Na₅Tm₄Si₄O₁₆F [No. 82]
functional: r²SCAN
formation energy per atom: -3.23 eV/atom

SrPd4In2Al [R-3m]
functional: r²SCAN
formation energy per atom: -0.69 eV/atom

Rb₃SmTb₂Te₆ [No. 12]
functional: r2SCAN+rVV10
formation energy per atom: -1.66 eV/atom

MgAg2Zn9 [R-3m]
functional: r²SCAN
formation energy per atom: -0.06 eV/atom

YMg₂Zn₂ [No. 139]
functional: r²SCAN
formation energy per atom: -0.24 eV/atom

Sr₂Sc₂Sn₂O [No. 139]
functional: r²SCAN
formation energy per atom: -1.53 eV/atom

Y₅Al₂Bi [No. 140]
functional: r²SCAN
formation energy per atom: -0.55 eV/atom

Cr₅Ta₃N₄ [No. 99]
functional: r²SCAN
formation energy per atom: -0.75 eV/atom

Ca3Au2Ge4 [C2/m]
functional: r²SCAN
formation energy per atom: -0.68 eV/atom

AgSbTeSe [No. 8]
functional: r2SCAN+rVV10
formation energy per atom: -0.10 eV/atom

CaAgSb [No. 186]
functional: r2SCAN+rVV10
formation energy per atom: -0.80 eV/atom

Na2ZrSnS4 [P2/m]
functional: r²SCAN
formation energy per atom: -1.36 eV/atom

Mg₃Al₄Ge₂ [No. 189]
functional: r²SCAN
formation energy per atom: -0.07 eV/atom

Rb₃KAu₂Bi₂ [No. 6]
functional: r2SCAN+rVV10
formation energy per atom: -0.48 eV/atom

Na₂AgAsSe₄ [No. 82]
functional: r2SCAN+rVV10
formation energy per atom: -0.56 eV/atom

LaY₅P₆ [No. 12]
functional: r²SCAN
formation energy per atom: -1.85 eV/atom

Na₂Ta₂(P₂O₇)₃ [No. 176]
functional: r²SCAN
formation energy per atom: -2.56 eV/atom

TaNbW [No. 12]
functional: r²SCAN
formation energy per atom: -0.05 eV/atom

K₂PbPuS₄ [No. 10]
functional: r2SCAN+rVV10
formation energy per atom: -1.47 eV/atom

Pd₂CuAl₄ [No. 123]
functional: r²SCAN
formation energy per atom: -0.60 eV/atom

Ba2LaCu3O6 [P4/mmm]
functional: r²SCAN
formation energy per atom: -2.10 eV/atom

K3BaCu7S6 [C2/m]
functional: r²SCAN
formation energy per atom: -0.87 eV/atom

SnNbS₂ [No. 187]
functional: r²SCAN
formation energy per atom: -0.88 eV/atom

WNi₂Rh [No. 119]
functional: r²SCAN
formation energy per atom: -0.13 eV/atom